antipolar Pbca Hf0.5Zr0.5O2 (100) slab in vacuum (6 cation layers), orientation referred to a 10.0 × 5.2 × 5.1 Å cell, alternate Hf and Zr planes, 1 replacements of 3 O by 2 N on each surface per 27 Å² cell by PBEsol on r2SCAN+rVV10 geometries (remark: not checked against measurements; the bare film is only metastable) => ΔE_rxn for the bare film reacting with NH3 to release H2O, per 3 O exchanged for 2 N (negative = exothermic) 4.562 eV